Relaxed structures from a DFT study of Cd on Si's site at the 90° Shockley partial in Si (Fd-3m)

They can include metastable forms and reference structures, such as a clean host or a free molecule. Learned potentials proposed many of the starting structures, and made any amorphous part.

The defect in the dipole's cell (CdSi575), relaxed in r2SCAN:
576
Lattice="18.8602 -18.9094 0.0129 21.0645 18.9094 -0.0214 0 0 15.3992" pbc="T T T"
Si 19.643 -16.151 0.02
Si 21.83 -15.352 0.02
Si 15.073 -12.998 0.013
Si 21.736 -12.997 0.014
Si 17.294 -12.203 0.017
Si 23.919 -12.172 0.011
Si 10.551 -9.873 0.017
Si 17.262 -9.837 0.012
Si 23.886 -9.835 0.007
Si 19.487 -9.053 0.011
Si 19.517 -6.692 0.011
Si 28.298 -5.989 0.017
Si 8.259 -5.886 0.01
Si 15.068 -5.896 0.005
Si 21.745 -5.903 0.007
Si 28.299 -3.663 0.014
Si 34.77 -3.588 0.001
Si 15.166 -3.53 0.004
Si 21.851 -3.543 0.008
Si 3.679 -2.759 0.021
Si 17.439 -2.755 0.004
Si 24.087 -2.757 -0.002
Si 17.741 -0.405 0.013
Si 1.091 0.397 0.033
Si 19.981 0.398 -0.004
Si 20.263 2.748 0.006
Si 34.013 2.708 0.012
Si 7.343 2.791 0.002
Si 13.746 2.897 0.016
Si 29.355 3.391 0.031
Si 22.515 3.54 0.007
Si 36.227 3.546 -0.001
Si 15.955 3.61 0.006
Si 29.374 5.803 0.021
Si 16.015 5.946 0.008
Si 22.62 5.899 0.004
Si 31.616 6.633 0.002
Si 18.225 6.716 0.003
Si 24.866 6.671 0.007
Si 24.894 9.04 0.004
Si 11.642 9.071 -0.011
Si 18.245 9.063 0.006
Si 13.844 9.842 0.023
Si 27.129 9.823 0.014
Si 20.454 9.852 -0.001
Si 20.419 12.208 -0.002
Si 27.103 12.2 0.002
Si 16.003 12.977 -0.004
Si 22.629 12.994 -0.003
Si 22.534 15.353 -0.004
Si 18.088 16.141 -0.003
Si 30.452 -2.911 0.085
Si 3.355 -0.399 0.083
Si 7.634 0.428 0.072
Si 13.814 12.18 0.051
Si 13.349 0.615 0.263
Cd 31.072 -0.465 0.55
Si 11.137 0.618 1.255
Si 11.719 -3.426 1.806
Si 33.401 -0.489 1.839
Si 10.581 2.869 1.76
Si 16.326 -16.141 1.942
Si 18.528 -15.344 1.945
Si 18.426 -12.988 1.939
Si 25.027 -12.958 1.923
Si 13.903 -12.257 1.94
Si 20.632 -12.199 1.937
Si 13.894 -9.864 1.93
Si 20.596 -9.843 1.933
Si 27.188 -9.814 1.906
Si 16.133 -9.062 1.939
Si 29.408 -9.084 1.927
Si 9.432 -9.047 1.942
Si 22.803 -9.046 1.934
Si 29.401 -6.759 1.932
Si 16.165 -6.686 1.941
Si 22.827 -6.696 1.933
Si 9.435 -6.641 1.93
Si 18.411 -5.907 1.937
Si 25.042 -5.919 1.925
Si 11.686 -5.826 1.869
Si 25.123 -3.567 1.931
Si 4.833 -3.537 1.95
Si 18.515 -3.543 1.939
Si 20.766 -2.752 1.929
Si 33.71 -2.806 1.947
Si 14.055 -2.701 1.907
Si 27.689 -0.469 1.9
Si 21.052 -0.401 1.912
Si 23.329 0.383 1.862
Si 37.714 0.409 1.916
Si 23.627 2.733 1.918
Si 4.08 2.761 1.935
Si 16.968 2.758 1.935
Si 32.759 3.377 1.942
Si 19.194 3.549 1.932
Si 25.924 3.476 1.914
Si 6.231 3.609 1.906
Si 12.714 3.733 1.92
Si 32.728 5.795 1.927
Si 19.297 5.904 1.928
Si 25.994 5.856 1.92
Si 12.736 6.041 1.929
Si 14.949 6.747 1.932
Si 21.522 6.697 1.926
Si 8.346 6.771 1.862
Si 28.27 9.019 1.935
Si 14.95 9.076 1.941
Si 21.555 9.058 1.926
Si 23.781 9.844 1.925
Si 17.148 9.86 1.927
Si 17.108 12.205 1.924
Si 23.755 12.209 1.924
Si 19.304 12.994 1.923
Si 25.978 13.006 1.926
Si 19.203 15.344 1.917
Si 21.392 16.145 1.917
Si 21.085 18.504 1.925
Si 31.585 -5.949 2.001
Si 31.514 -3.6 2.038
Si 27.341 -2.817 1.958
Si 7.057 -2.708 1.957
Si 14.53 -0.372 2.008
Si 4.486 0.414 2.002
Si 16.747 0.403 1.959
Si 30.429 2.603 2.023
Si 28.257 6.616 1.952
Si 6.797 -0.34 2.107
Si 29.825 0.323 2.59
Si 11.236 -0.342 3.462
Si 9.472 3.684 3.695
Si 26.089 -9.07 3.839
Si 12.776 -9.034 3.847
Si 12.791 -6.634 3.825
Si 10.658 -2.649 3.753
Si 24.303 -0.415 3.821
Si 36.639 -0.405 3.827
Si 26.536 0.342 3.776
Si 1.107 0.405 3.848
Si 34.371 0.385 3.775
Si 13.687 2.785 3.826
Si 22.525 3.538 3.841
Si 36.234 3.549 3.844
Si 22.63 5.902 3.844
Si 9.453 6.009 3.764
Si 18.207 6.694 3.85
Si 24.878 6.678 3.839
Si 18.234 9.046 3.847
Si 24.911 9.055 3.843
Si 20.444 9.84 3.85
Si 20.41 12.196 3.846
Si 27.146 12.248 3.845
Si 22.619 12.985 3.846
Si 22.517 15.342 3.841
Si 18.098 16.147 3.841
Si 19.651 -16.145 3.87
Si 21.837 -15.343 3.871
Si 15.077 -12.999 3.862
Si 21.737 -12.992 3.862
Si 17.298 -12.206 3.863
Si 23.929 -12.195 3.857
Si 10.547 -9.875 3.863
Si 23.89 -9.852 3.855
Si 17.265 -9.844 3.86
Si 19.488 -9.059 3.858
Si 19.517 -6.7 3.857
Si 26.09 -6.742 3.85
Si 28.306 -6.039 3.857
Si 15.052 -5.87 3.863
Si 21.74 -5.907 3.856
Si 8.322 -5.807 3.863
Si 28.316 -3.731 3.875
Si 21.838 -3.552 3.852
Si 34.794 -3.595 3.871
Si 15.124 -3.493 3.869
Si 8.31 -3.391 3.854
Si 3.654 -2.767 3.864
Si 24.062 -2.767 3.85
Si 17.417 -2.742 3.865
Si 3.339 -0.406 3.87
Si 17.721 -0.392 3.918
Si 13.432 0.427 3.9
Si 19.993 0.397 3.867
Si 20.273 2.749 3.852
Si 26.991 2.677 3.875
Si 34.015 2.731 3.855
Si 7.299 2.892 3.857
Si 15.903 3.558 3.855
Si 29.363 5.806 3.904
Si 15.993 5.911 3.855
Si 31.612 6.629 3.856
Si 11.644 6.776 3.85
Si 11.638 9.096 3.856
Si 13.85 9.836 3.866
Si 27.151 9.854 3.85
Si 13.829 12.165 3.888
Si 16.013 12.971 3.86
Si 30.443 -2.848 4.024
Si 29.33 3.39 3.967
Si 7.71 0.602 4.122
Si 29.86 -0.635 4.716
Si 9.912 0.608 5.124
Si 27.632 -0.63 5.585
Si 10.45 2.852 5.627
Si 11.708 -3.435 5.739
Si 33.44 -0.428 5.742
Si 37.745 0.404 5.74
Si 8.359 6.748 5.713
Si 16.315 -16.15 5.796
Si 18.52 -15.353 5.797
Si 18.419 -12.995 5.792
Si 25.026 -12.945 5.795
Si 13.945 -12.203 5.786
Si 20.626 -12.207 5.79
Si 20.586 -9.853 5.786
Si 13.916 -9.829 5.772
Si 27.195 -9.828 5.759
Si 9.429 -9.051 5.789
Si 22.793 -9.063 5.78
Si 29.4 -9.065 5.793
Si 16.15 -9.046 5.782
Si 16.177 -6.68 5.778
Si 22.808 -6.719 5.782
Si 29.397 -6.743 5.801
Si 9.432 -6.649 5.785
Si 25.018 -5.953 5.776
Si 31.6 -5.996 5.833
Si 18.421 -5.905 5.781
Si 11.679 -5.833 5.763
Si 4.818 -3.553 5.779
Si 25.066 -3.621 5.782
Si 18.525 -3.546 5.779
Si 27.271 -2.916 5.781
Si 20.773 -2.751 5.778
Si 33.706 -2.792 5.791
Si 7.027 -2.711 5.77
Si 14.015 -2.695 5.817
Si 21.058 -0.401 5.784
Si 4.327 0.407 5.82
Si 16.589 0.409 5.843
Si 23.295 0.402 5.762
Si 4.085 2.772 5.783
Si 16.955 2.752 5.782
Si 23.597 2.75 5.777
Si 19.189 3.542 5.774
Si 25.873 3.519 5.774
Si 32.867 3.519 5.8
Si 6.24 3.629 5.8
Si 12.662 3.586 5.753
Si 12.705 5.931 5.76
Si 19.295 5.901 5.774
Si 25.973 5.886 5.774
Si 32.788 5.888 5.782
Si 14.915 6.704 5.778
Si 21.524 6.688 5.77
Si 28.23 6.653 5.8
Si 14.934 9.046 5.788
Si 21.554 9.048 5.771
Si 28.258 9.042 5.78
Si 17.143 9.824 5.773
Si 23.781 9.831 5.769
Si 17.117 12.166 5.769
Si 23.75 12.196 5.767
Si 19.305 12.987 5.772
Si 25.971 12.992 5.767
Si 19.212 15.343 5.766
Si 21.403 16.144 5.769
Si 21.136 18.511 5.761
Si 31.577 -3.672 5.883
Si 6.533 -0.375 5.881
Si 14.266 -0.333 5.946
Si 30.644 2.682 5.891
Si 31.27 0.388 6.231
Si 9.817 -0.373 7.309
Si 10.407 -2.682 7.596
Si 24.411 -0.41 7.645
Si 26.711 0.338 7.558
Si 34.528 0.367 7.634
Si 9.468 3.675 7.587
Si 9.444 5.997 7.64
Si 19.654 -16.149 7.721
Si 21.839 -15.347 7.72
Si 15.075 -12.995 7.717
Si 21.744 -12.99 7.714
Si 17.296 -12.201 7.718
Si 23.927 -12.161 7.712
Si 10.548 -9.864 7.718
Si 17.262 -9.836 7.713
Si 23.899 -9.82 7.708
Si 12.784 -9.052 7.698
Si 19.487 -9.052 7.711
Si 26.107 -9.039 7.684
Si 12.812 -6.666 7.675
Si 19.514 -6.692 7.711
Si 26.125 -6.7 7.699
Si 8.258 -5.885 7.709
Si 15.067 -5.895 7.705
Si 21.74 -5.903 7.707
Si 28.339 -5.935 7.721
Si 28.383 -3.59 7.731
Si 34.811 -3.632 7.689
Si 8.184 -3.512 7.699
Si 15.164 -3.528 7.704
Si 21.838 -3.544 7.709
Si 3.681 -2.761 7.72
Si 17.436 -2.754 7.704
Si 24.069 -2.756 7.701
Si 17.738 -0.404 7.711
Si 36.741 -0.41 7.677
Si 1.117 0.4 7.738
Si 19.977 0.4 7.693
Si 27.015 2.694 7.667
Si 34.024 2.704 7.724
Si 7.343 2.789 7.701
Si 20.258 2.751 7.704
Si 13.747 2.896 7.715
Si 29.328 3.435 7.737
Si 22.508 3.543 7.703
Si 36.234 3.55 7.709
Si 15.956 3.609 7.704
Si 29.359 5.831 7.716
Si 16.016 5.946 7.704
Si 22.616 5.902 7.701
Si 31.608 6.645 7.702
Si 11.648 6.74 7.681
Si 18.227 6.714 7.701
Si 24.862 6.674 7.703
Si 24.892 9.042 7.701
Si 11.644 9.061 7.688
Si 18.247 9.061 7.702
Si 13.849 9.826 7.717
Si 20.456 9.848 7.697
Si 27.126 9.827 7.707
Si 13.827 12.159 7.746
Si 20.422 12.203 7.696
Si 27.101 12.203 7.697
Si 16.021 12.943 7.689
Si 22.632 12.991 7.695
Si 22.536 15.349 7.694
Si 18.108 16.133 7.693
Si 30.599 -2.848 7.843
Si 3.371 -0.399 7.784
Si 7.632 0.426 7.772
Si 13.352 0.614 7.962
Si 31.161 -0.612 8.382
Si 11.139 0.616 8.954
Si 33.358 -0.608 9.396
Si 11.719 -3.423 9.506
Si 10.582 2.867 9.459
Si 16.337 -16.146 9.643
Si 18.535 -15.343 9.645
Si 18.428 -12.987 9.639
Si 25.027 -12.961 9.622
Si 13.898 -12.256 9.639
Si 20.634 -12.197 9.636
Si 13.892 -9.863 9.63
Si 20.597 -9.842 9.632
Si 27.187 -9.823 9.605
Si 16.131 -9.062 9.639
Si 29.404 -9.1 9.623
Si 9.43 -9.04 9.643
Si 22.804 -9.043 9.633
Si 29.399 -6.782 9.629
Si 16.163 -6.686 9.641
Si 22.829 -6.694 9.63
Si 9.434 -6.636 9.63
Si 18.408 -5.907 9.637
Si 25.043 -5.913 9.622
Si 11.685 -5.822 9.569
Si 25.128 -3.562 9.623
Si 18.509 -3.543 9.64
Si 33.751 -2.902 9.634
Si 20.757 -2.751 9.63
Si 27.343 -2.791 9.649
Si 14.056 -2.699 9.609
Si 21.034 -0.399 9.618
Si 27.578 -0.434 9.569
Si 23.301 0.392 9.574
Si 37.746 0.407 9.612
Si 23.615 2.741 9.618
Si 4.082 2.759 9.635
Si 16.968 2.761 9.636
Si 32.735 3.381 9.634
Si 19.195 3.55 9.634
Si 25.908 3.491 9.615
Si 6.232 3.606 9.605
Si 12.715 3.73 9.62
Si 32.722 5.798 9.622
Si 19.297 5.906 9.63
Si 25.986 5.868 9.62
Si 12.737 6.037 9.628
Si 28.245 6.641 9.649
Si 14.952 6.74 9.631
Si 21.523 6.696 9.628
Si 8.344 6.765 9.561
Si 28.264 9.036 9.631
Si 14.955 9.068 9.639
Si 21.554 9.056 9.627
Si 23.781 9.841 9.626
Si 17.153 9.85 9.628
Si 17.117 12.193 9.628
Si 23.754 12.207 9.625
Si 19.31 12.987 9.623
Si 25.979 13.003 9.627
Si 19.211 15.336 9.619
Si 21.398 16.14 9.618
Si 21.107 18.501 9.623
Si 31.592 -6.019 9.707
Si 4.832 -3.539 9.651
Si 7.057 -2.709 9.658
Si 14.533 -0.371 9.71
Si 4.489 0.412 9.707
Si 16.751 0.405 9.662
Si 30.377 2.647 9.716
Si 31.577 -3.697 9.767
Si 6.8 -0.342 9.81
Si 29.768 0.343 9.961
Si 11.236 -0.341 11.162
Si 34.326 0.344 11.375
Si 9.472 3.681 11.394
Si 26.087 -9.073 11.536
Si 12.776 -9.031 11.546
Si 26.087 -6.746 11.545
Si 12.791 -6.631 11.524
Si 28.301 -6.044 11.546
Si 21.837 -3.55 11.548
Si 24.061 -2.759 11.54
Si 10.658 -2.648 11.454
Si 24.296 -0.405 11.526
Si 36.613 -0.415 11.476
Si 26.518 0.362 11.484
Si 34.001 2.702 11.527
Si 13.688 2.785 11.528
Si 22.526 3.539 11.549
Si 36.22 3.535 11.534
Si 22.63 5.903 11.549
Si 9.452 6.006 11.462
Si 24.878 6.679 11.547
Si 11.644 6.771 11.549
Si 24.911 9.056 11.547
Si 27.146 12.248 11.548
Si 22.618 12.983 11.549
Si 22.516 15.34 11.545
Si 18.105 16.143 11.542
Si 19.653 -16.148 11.571
Si 21.838 -15.344 11.57
Si 15.071 -13.009 11.557
Si 21.736 -12.994 11.562
Si 17.292 -12.212 11.561
Si 23.927 -12.196 11.556
Si 10.548 -9.871 11.562
Si 23.888 -9.854 11.554
Si 17.263 -9.848 11.558
Si 19.487 -9.06 11.557
Si 19.516 -6.7 11.555
Si 15.052 -5.869 11.564
Si 21.739 -5.905 11.553
Si 8.322 -5.807 11.565
Si 28.322 -3.737 11.55
Si 34.807 -3.61 11.591
Si 15.125 -3.491 11.57
Si 8.31 -3.391 11.555
Si 3.654 -2.769 11.567
Si 17.417 -2.74 11.568
Si 3.339 -0.408 11.575
Si 17.724 -0.391 11.625
Si 1.106 0.402 11.555
Si 13.433 0.427 11.601
Si 19.996 0.398 11.58
Si 20.274 2.75 11.557
Si 26.985 2.697 11.571
Si 7.299 2.89 11.557
Si 29.312 3.452 11.647
Si 15.903 3.558 11.557
Si 29.35 5.839 11.598
Si 15.993 5.912 11.559
Si 31.609 6.635 11.554
Si 18.208 6.695 11.554
Si 18.234 9.047 11.554
Si 11.639 9.09 11.555
Si 13.857 9.814 11.571
Si 20.444 9.839 11.553
Si 27.151 9.854 11.556
Si 13.839 12.136 11.598
Si 20.41 12.195 11.552
Si 16.017 12.958 11.562
Si 30.459 -2.878 11.685
Si 7.71 0.601 11.825
Si 29.906 -0.62 12.125
Si 9.912 0.608 12.826
Si 27.725 -0.624 13.217
Si 10.449 2.853 13.328
Si 11.708 -3.435 13.439
Si 33.451 -0.413 13.38
Si 37.695 0.394 13.419
Si 8.358 6.746 13.411
Si 16.306 -16.155 13.485
Si 18.513 -15.358 13.492
Si 18.414 -12.999 13.49
Si 25.024 -12.947 13.495
Si 13.945 -12.206 13.481
Si 20.622 -12.21 13.488
Si 20.585 -9.854 13.485
Si 13.916 -9.83 13.469
Si 27.192 -9.831 13.456
Si 9.43 -9.053 13.49
Si 22.791 -9.064 13.477
Si 29.399 -9.066 13.488
Si 16.151 -9.047 13.481
Si 9.433 -6.65 13.486
Si 16.179 -6.68 13.478
Si 22.809 -6.717 13.478
Si 29.391 -6.743 13.493
Si 31.597 -5.998 13.525
Si 18.423 -5.904 13.48
Si 25.018 -5.948 13.469
Si 11.68 -5.833 13.463
Si 4.818 -3.554 13.482
Si 25.073 -3.611 13.465
Si 18.53 -3.545 13.479
Si 27.278 -2.903 13.45
Si 20.78 -2.751 13.479
Si 33.673 -2.781 13.48
Si 7.027 -2.711 13.472
Si 14.015 -2.694 13.518
Si 21.075 -0.402 13.496
Si 4.324 0.406 13.523
Si 16.588 0.41 13.547
Si 23.321 0.397 13.483
Si 23.608 2.748 13.483
Si 30.627 2.703 13.524
Si 4.083 2.77 13.483
Si 16.956 2.753 13.484
Si 19.191 3.542 13.478
Si 25.884 3.516 13.484
Si 32.862 3.507 13.479
Si 6.239 3.628 13.5
Si 12.661 3.588 13.454
Si 12.705 5.933 13.462
Si 19.295 5.902 13.477
Si 25.978 5.884 13.481
Si 32.789 5.88 13.473
Si 14.915 6.703 13.484
Si 21.524 6.688 13.475
Si 28.235 6.653 13.511
Si 14.934 9.045 13.499
Si 21.554 9.049 13.475
Si 28.26 9.041 13.489
Si 17.139 9.83 13.481
Si 23.781 9.831 13.474
Si 17.109 12.175 13.483
Si 23.75 12.197 13.47
Si 19.3 12.991 13.475
Si 25.971 12.99 13.471
Si 19.205 15.348 13.474
Si 21.398 16.145 13.472
Si 21.103 18.508 13.454
Si 31.541 -3.674 13.579
Si 6.532 -0.376 13.584
Si 14.266 -0.333 13.647
Si 31.284 0.427 13.616
Si 9.817 -0.373 15.01
Si 10.407 -2.682 15.297
Si 24.486 -0.42 15.349
Si 26.831 0.311 15.253
Si 34.47 0.369 15.341
Si 9.467 3.678 15.287
Si 9.443 6.001 15.34
Si 12.786 -9.055 15.397
Si 26.09 -9.063 15.382
Si 12.813 -6.669 15.374
Si 26.093 -6.733 15.395
Si 8.185 -3.512 15.399
Si 36.7 -0.409 15.377
Si 27.041 2.674 15.37
Si 11.646 6.747 15.381
